- KH₂N (space group P4₂/ncm), (100) facet, t_film = 9.9 Å: r2SCAN specific surface energy 0.14 J/m2
- AlFeF₅ (space group Immm), (100) facet, t_film = 7.2 Å: PET-OMat-S (machine-learned potential) specific surface energy 0.61 J/m2
- Al₅Ag (space group C2/m), (100) facet, t_film = 14.0 Å: r2SCAN specific surface energy 0.93 J/m2
- zinc blende BP (space group F4̄3m), (110) facet, t_film = 11.3 Å: LDA (remark: doubtful: it includes the strain energy of another functional's geometry) specific surface energy 2.34 J/m2
- NbTaN₂ (space group Imm2), (100) facet, t_film = 4.3 Å: SevenNet-0 (machine-learned potential) specific surface energy 2.53 J/m2
- TiMoC2 (space group R-3m), (11-20) surface, 9.1 Å film: LDA (remark: doubtful: it includes the strain energy of another functional's geometry) specific surface energy 3.39 J/m2
- cassiterite (SnO₂), (100) facet, t_film = 7.2 Å: r2SCAN (remark: doubtful: it includes the strain energy of another functional's geometry) specific surface energy 1.52 J/m2
- LuMg (space group P6̄m2), (112̄0) facet, t_film = 6.5 Å: PBEsol specific surface energy 0.98 J/m2
- IrRhZnGe (space group F-43m), (110) surface, 6.5 Å film: PW91 (remark: doubtful: it includes the strain energy of another functional's geometry) specific surface energy 1.13 J/m2
- PdCo2 (space group P-3m1), (10-10) surface, 11.4 Å film: MACE-MPA-0 (machine-learned potential) specific surface energy 1.81 J/m2
- alpha-Ti (space group P6₃/mmc), (112̄0) facet, t_film = 10.3 Å: r2SCAN (remark: doubtful: it includes the strain energy of another functional's geometry) specific surface energy 2.03 J/m2 [lab value: Ti (P63/mmc): mean surface energy 1.7 J/m²]
- MnP-type CrP, (010) facet, t_film = 7.5 Å: MACE-MPA-0 (machine-learned potential) specific surface energy 1.93 J/m2